Formula & Space group & Case & Functional & Bader charge on Cd [e] & Magnetic moment on the Cd atom [Bohr magnetons] & Defect relaxation volume [Å3] & d$_{min}$(Cd-B) [angstrom] & d$_{min}$(Cd-Zr) [angstrom] \\
\hline
ZrB$_2$ & P6/mmm & Cd-on-B substitution & DFT (r2SCAN) & -0.76 & 0 & 17.8 & 2.09 & 2.67 \\